{"compound": "single Ni atom on freestanding monolayer h-BN with one N vacancy", "method": "HSE06+rVV10 on r2SCAN+rVV10 geometries", "remark": "the same calculation in r2SCAN+rVV10 missed its lab check", "binding energy at the most stable site, relative to the free atom (positive = bound) [eV]": 4.08, "penetration transition-state energy vs. free atom [eV]": -1.31, "ΔE_min (ref. adatom on pristine sheet) [eV]": -3.85, "relative energy of the pass-through transition state (zero: adatom on pristine sheet) [eV]": -1.08}
{"compound": "AlN in the flat-layer P6_3/mmc-type hexagonal structure (planarity imposed), 8.33% of cation sites occupied by La", "system": "epitaxial constraint: wurtzite-phase (0001), biaxial strain +3%, single quasirandom configuration, Al44La4N48", "method": "r2SCAN+rVV10", "remark": "not checked against measurements", "a [angstrom]": 3.275, "cell parameter c [angstrom]": 4.490}
{"compound": "Si(110) slab with H atoms on the remaining surface sites", "system": "band of the bend of GeH bonded to Si (one mode per cell) at the reacting site after the step GeH3* → GeH* + H2(g) (at two bonded surface atoms (Si-GeH3 and Si-H)), cell covering 1.3 square nanometres", "method": "DFT (PBEsol)", "remark": "not checked against measurements; the product may have lower forms", "IR band intensity per simulation cell (electric field along the surface normal) [km/mol]": 1.1}
{"compound": "amorphous phase of Si2N2O", "system": "one H2O molecule", "method": "transition-state theory on rev-vdW-DF2 on r2SCAN+rVV10 geometries", "remark": "not checked against measurements; a learned potential made the glass; for the intact gas, which may also react with the glass; uncertain by an order of magnitude or more; a real film may be far more permeable; in some cells the gas reacts beyond the saddle", "lg P at 200 °C (permeability P in mol/(m·s·Pa), dilute permeant, median over 5 cells)": -46.2, "lg P at 400 °C (permeability P in mol/(m·s·Pa), dilute permeant, median over 5 cells)": -37.4, "lg P at 900 °C (permeability P in mol/(m·s·Pa), dilute permeant, median over 5 cells)": -28.4}
{"compound": "hydrogenated a-SiC containing 42 atom % H (Si40C44H60 supercell)", "system": "reaction Si-H + NH3 → Si-NH2 + H2 of one molecule with one Si-H bond, at the bond giving the lowest saddle point located", "method": "rev-vdW-DF2 on r2SCAN+rVV10 geometries", "remark": "barely checked against measurements; the glass is a bond-switching model; probably about 0.2 eV too low, to judge by coupled cluster on molecules", "ΔE‡ relative to the molecule's lowest minimum beside the bond [eV]": 1.38}
{"compound": "orthorhombic (Pca2_1) Hf0.5Zr0.5O2(001) ferroelectric capacitor with W(110) electrodes at zero bias", "system": "8 cation planes thick, ordered alloy, bcc W strained to fit the film, abrupt single-domain model, polarization counted from cubic fluorite, polarized from bottom to top, with one O moved from the film's outermost layer into the electrode at the top interface, one per 79 Å², neutral cell, planes counted from the interface that the polarization points away from", "method": "r2SCAN+rVV10", "remark": "not checked against measurements", "mean Bader charge per cation in cation plane 7 [e]": 2.66, "mean Bader charge per cation in cation plane 8 [e]": 2.21}
{"compound": "amorphous In-Ga-Zn oxide (In:Ga:Zn = 10:1:1)", "system": "H atom (of a hydroxyl; nearest O at 0.976 and 1.89 Å; its O has Ga at 1.89 Å (which has 5 O), In at 2.18 Å (5 O)) at interstitial H (charge -1; as a hydroxyl; nearest metals Zn at 2.3 Å, Ga at 2.4 Å, In at 2.6 Å, In at 2.6 Å and In at 2.9 Å)", "method": "LAK on r2SCAN geometries", "remark": "such values missed their lab check, which had only other elements; a learned potential made the glass; it may ionize in a larger cell; metals trap two of the electrons, and in HSE06 such forms are almost never as stable as charge +1; includes a lasting rearrangement of the glass", "²H quadrupole coupling constant C_Q [MHz]": 0.257, "quadrupolar asymmetry": 0.09}
{"compound": "the gas-phase dissociative electron attachment e⁻ + nBuSH → CH2CH2SH + C2H5⁻", "system": "parent molecule: 1-butanethiol", "method": "r2SCAN-D4//ωB97X-D3(BJ)", "remark": "not checked against measurements", "thermochemical threshold at 0 K [eV]": 3.70}